At the DFT (r2SCAN) level, Si with an amorphous Ta$_2$Zr$_2$O$_9$ overlayer (remark: a learned potential made the glass; this method failed its lab check) shows an insulator density of 6.254 g/cm³ and an insulator's optical permittivity of 4.120.

According to DFT (r2SCAN), amorphous AlLaO3 on Si (remark: a learned potential made the glass; this method failed its lab check) has an insulator density of 4.780 g/cm³ and an insulator's optical permittivity of 3.421.

At the DFT (r2SCAN) level, 4H-SiC with an amorphous P$_{0.7}$Ti$_{0.3}$O$_{2.35}$ overlayer (remark: a learned potential made the glass) shows an insulator density of 2.328 g/cm³ and an insulator's optical permittivity of 2.653.

According to DFT (r2SCAN), GaN with an amorphous Ga$_{0.6}$Sc$_{0.4}$O$_{1.5}$ overlayer (remark: a learned potential made the glass) has an insulator density of 4.433 g/cm³ and an insulator's optical permittivity of 3.640.

According to DFT (r2SCAN), GaN with an amorphous Mg$_{0.8}$Ta$_{0.2}$O$_{1.3}$ overlayer (remark: a learned potential made the glass) has an insulator density of 4.536 g/cm³ and an insulator's optical permittivity of 3.135.

According to DFT (r2SCAN), amorphous Hf0.7Ti0.3O2 on GaN (remark: a learned potential made the glass) has an insulator density of 7.440 g/cm³ and an insulator's optical permittivity of 4.368.

According to DFT (r2SCAN), ML MoTe$_2$ with an amorphous B$_2$O$_3$ overlayer (remark: a learned potential made the glass; this method failed its lab check) has an insulator density of 1.553 g/cm³ and an insulator's optical permittivity of 1.930.

At the DFT (r2SCAN) level, GaN with an amorphous SiTiO$_4$ overlayer (remark: a learned potential made the glass) shows an insulator density of 2.429 g/cm³ and an insulator's optical permittivity of 2.849.

At the DFT (r2SCAN) level, GaN with an amorphous Ta$_{0.7}$La$_{0.3}$O$_{1.6}$N$_{0.4}$ overlayer (remark: a learned potential made the glass) shows an insulator density of 7.345 g/cm³ and an insulator's optical permittivity of 4.604.

At the DFT (r2SCAN) level, 4H-SiC with an amorphous Sc$_{0.6}$Ta$_{0.4}$O$_{1.9}$ overlayer (remark: a learned potential made the glass) shows an insulator density of 5.286 g/cm³ and an insulator's optical permittivity of 3.928.

At the DFT (r2SCAN) level, GaN with an amorphous Ga$_{0.9}$B$_{0.1}$O$_{1.5}$ overlayer (remark: a learned potential made the glass) shows an insulator density of 4.685 g/cm³ and an insulator's optical permittivity of 3.257.

According to DFT (r2SCAN), GaN with an amorphous Al$_2$Mg$_2$O$_5$ overlayer (remark: a learned potential made the glass) has an insulator density of 2.834 g/cm³ and an insulator's optical permittivity of 2.681.

According to DFT (r2SCAN), GaN with an amorphous Sc$_{0.5}$Si$_{0.5}$O$_{1.27}$N$_{0.32}$ overlayer (remark: a learned potential made the glass) has an insulator density of 3.013 g/cm³ and an insulator's optical permittivity of 3.378.

According to DFT (r2SCAN), 4H-SiC with an amorphous Zr$_{0.6}$Zn$_{0.4}$O$_{1.6}$ overlayer (remark: a learned potential made the glass) has an insulator density of 5.439 g/cm³ and an insulator's optical permittivity of 4.397.

At the DFT (r2SCAN) level, amorphous AlPO4 on SiGe3 (remark: a learned potential made the glass; this method failed its lab check) shows an insulator density of 2.137 g/cm³ and an insulator's optical permittivity of 2.068.

According to DFT (r2SCAN), 4H-SiC with an amorphous Zr$_{0.7}$Zn$_{0.3}$O$_{1.7}$ overlayer (remark: a learned potential made the glass) has an insulator density of 5.289 g/cm³ and an insulator's optical permittivity of 4.337.

At the DFT (r2SCAN) level, 4H-SiC with an amorphous Tm$_{0.9}$Ti$_{0.1}$O$_{1.55}$ overlayer (remark: a learned potential made the glass) shows an insulator density of 8.650 g/cm³ and an insulator's optical permittivity of 3.911.

According to DFT (r2SCAN), amorphous Si0.8Hf0.2O2 on monolayer WSe2 (remark: a learned potential made the glass; this method failed its lab check) has an insulator density of 3.265 g/cm³ and an insulator's optical permittivity of 2.344.

According to DFT (r2SCAN), 4H-SiC with an amorphous Si$_{0.8}$La$_{0.2}$O$_{1.9}$ overlayer (remark: a learned potential made the glass) has an insulator density of 3.149 g/cm³ and an insulator's optical permittivity of 2.517.

According to DFT (r2SCAN), 4H-SiC with an amorphous Ta$_{0.9}$La$_{0.1}$O$_{2.4}$ overlayer (remark: a learned potential made the glass) has an insulator density of 7.070 g/cm³ and an insulator's optical permittivity of 4.065.

At the DFT (r2SCAN) level, 4H-SiC with an amorphous P$_{0.7}$Ga$_{0.3}$O$_{1.89}$N$_{0.21}$ overlayer (remark: a learned potential made the glass) shows an insulator density of 2.537 g/cm³ and an insulator's optical permittivity of 2.232.

According to DFT (r2SCAN), SiGe with an amorphous La$_2$Si$_2$O$_7$ overlayer (remark: a learned potential made the glass; this method failed its lab check) has an insulator density of 4.480 g/cm³ and an insulator's optical permittivity of 3.163.

According to DFT (r2SCAN), Ga$_2$AsSb with an amorphous AlLaO$_3$ overlayer (remark: a learned potential made the glass; this method failed its lab check) has an insulator density of 4.780 g/cm³ and an insulator's optical permittivity of 3.421.

According to DFT (r2SCAN), GaN with an amorphous Nd$_{0.6}$Ti$_{0.4}$O$_{1.7}$ overlayer (remark: a learned potential made the glass) has an insulator density of 5.634 g/cm³ and an insulator's optical permittivity of 4.263.